At the DFT-r2SCAN level, the 151Eu Mössbauer spectrum of Eu2As6O11 [P1] shows a mean isomer shift against EuF3 of -13.3 mm/s. According to DFT-r2SCAN, the 151Eu Mössbauer resonance in Eu₂Mo₂O₇ [#166] has a mean isomer shift against EuF3 of -3.8 mm/s. At the DFT-r2SCAN level, the 151Eu Mössbauer resonance in Eu₅HSn₃ [#140] shows a mean isomer shift against EuF3 of -8.6 mm/s. According to r²SCAN+rVV10, the 151Eu Mössbauer resonance in Eu₂Se₄Si [#11] has a mean isomer shift against EuF3 of -13.3 mm/s. At the DFT-r2SCAN level, the 151Eu Mössbauer resonance in AmEu₃Mn₂O₈ [#38] shows a mean isomer shift against EuF3 of -7.1 mm/s. At the DFT-r2SCAN level, the 151Eu Mössbauer resonance in Eu₃H₃O₈V [#11] shows a mean isomer shift against EuF3 of -3.1 mm/s. At the DFT-r2SCAN level, the 151Eu Mössbauer resonance in Ba₅Eu₈O₂₁Zn₄ [#87] shows a mean isomer shift against EuF3 of 1.6 mm/s. According to DFT-r2SCAN, the 151Eu Mössbauer spectrum of Eu5(BO3)3Cl [C2221] has a mean isomer shift against EuF3 of -13.2 mm/s. According to DFT-r2SCAN, the 151Eu Mössbauer resonance in EuK₂O₃ [#15] has a mean isomer shift against EuF3 of 5.6 mm/s. At the DFT-r2SCAN level, the 151Eu Mössbauer spectrum of Eu3Ga8 [Immm] shows a mean isomer shift against EuF3 of -9.5 mm/s. According to DFT-r2SCAN, the 151Eu Mössbauer spectrum of Eu2Ge [Pnma] has a mean isomer shift against EuF3 of -7.3 mm/s. According to DFT-r2SCAN, the 151Eu Mössbauer resonance in Eu₂S₄Si [#11] has a mean isomer shift against EuF3 of -13.4 mm/s. According to DFT-r2SCAN, the 151Eu Mössbauer resonance in BiEu₂FeO₇ [#74] has a mean isomer shift against EuF3 of -1.1 mm/s. According to DFT-r2SCAN, the 151Eu Mössbauer resonance in Eu₅S₁₂Sn₃ [#26] has a mean isomer shift against EuF3 of -7.6 mm/s. According to r²SCAN+rVV10, the 151Eu Mössbauer resonance in Eu₂I₅K [#14] has a mean isomer shift against EuF3 of -14.2 mm/s. At the DFT-r2SCAN level, the 151Eu Mössbauer resonance in Eu₅O₁₂Re₂ [#12] shows a mean isomer shift against EuF3 of -2.4 mm/s. According to DFT-r2SCAN, the 151Eu Mössbauer spectrum of K5Eu2Si4O13F [P21/m] has a mean isomer shift against EuF3 of 2.2 mm/s. According to DFT-r2SCAN, the 151Eu Mössbauer resonance in Ba₂EuNpO₆ [#2] has a mean isomer shift against EuF3 of -4.0 mm/s. According to r²SCAN+rVV10, the 151Eu Mössbauer spectrum of PbEu3I8 [P3m1] has a mean isomer shift against EuF3 of -13.2 mm/s. According to DFT-r2SCAN, the 151Eu Mössbauer resonance in CaEu₃O₁₂V₄ [#6] has a mean isomer shift against EuF3 of -6.7 mm/s. According to DFT-r2SCAN, the 151Eu Mössbauer spectrum of Eu3Au [Pnma] has a mean isomer shift against EuF3 of -5.9 mm/s. According to DFT-r2SCAN, the 151Eu Mössbauer spectrum of Eu2ScNbO7 [Imma] has a mean isomer shift against EuF3 of 0.1 mm/s. According to DFT-r2SCAN, the 151Eu Mössbauer spectrum of Eu3Pd2P4 [C2/m] has a mean isomer shift against EuF3 of -8.8 mm/s. At the DFT-r2SCAN level, the 151Eu Mössbauer resonance in CEu₂O₇Si [#2] shows a mean isomer shift against EuF3 of 0.9 mm/s.